* In4AsP3 (P-43m, #215), carbon at an interstitial site (C_i), ordered alloy: DD-RSH-CAM (remark: a lower state may be missing; this method missed its lab check) minimum stable charge state 0.00 e
* h-BN, substitutional molybdenum impurity at the boron site (Mo_B): HSE06 (remark: a charge may not be stable) minimum stable charge state -2 e
* Te-I, arsenic at an interstitial site (As_i): r2SCAN+rVV10 with HSE06 band edges (remark: a lower state may be missing; a further charge may be stable; this method missed its lab check) minimum stable charge state -1 e
* Ge, copper at a substitutional site (Cu_Ge): DD-RSH-CAM (remark: a further charge may be stable; a charge may not be stable; this method missed its lab check) minimum stable charge state -2 e